## Co4Ni3 (space group R3, No. 146), (3-1-21) facet
r²SCAN+rVV10 results
surface energy: 2.60 J/m²